Computed values

We ran r2SCAN + T-matrix and Boltzmann transport on Sn on C's site in 4H-SiC (space group P63mc) (4H polytype, hexagonal (h) C site, charge +1, 1 unpaired electron, no free-carrier scattering, 1e20 defects/cm³, averaged over directions) (remark: this method missed its lab check on dopants that give free carriers; the defect's scattering is probably a little low; leaves out scattering by the defect's spin or reorientation; rough, as its electronic state depends on the k-points) and found that its reduction in lattice thermal conductivity at room temperature is 72 % and its additional thermal resistivity at room temperature is 5.9 m K/kW.
When initially bare amorphous HfO2, after adsorbing 10.0 HBr per nm² (1.20 nm² cell) is calculated with r2SCAN+rVV10 (remark: a rebuilt layer, which a real surface needn't reach; from a provisional projection; one patch of a glass that a learned potential made), the average ICOHP of the Br-Hf bonds for added Br coordinated to 1 Hf is -4.42 eV and the average covalent bond order ICOBI between Br and Hf for newly added Br bonded to 1 Hf is 0.85.
We ran PBE0-D3(BJ)//ωB97X-D3(BJ) on the gas-phase dissociative electron attachment e⁻ + Mo(PhEt)(CO) → Mo(CO)⁻ + PhEt (PhEt: ethylbenzene) (remark: not checked against measurements; the double hybrid and the other functionals disagree; a ground state's spin is unsure) and found that its thermodynamic threshold energy at 0 K is 1.90 eV.
We ran DFT (PBEsol) on interfacial Sn in the Cu(111)/Ti-TiN(111) coincidence interface (Ti-terminated TiN) (one solute atom per 0.66 nm², matched at 4:3 surface cells, rotated by 30°, TiN strained by -2.4% and -2.4%) (remark: the same calculation in r2SCAN missed its lab check; an idealized interface, with no sites tried inside the TiN; the conductor would break within itself first) and found that its free-surface minus interface segregation energy per solute atom (Rice-Wang, negative = embrittling), with the solute on the Cu fracture surface is -1.05 eV.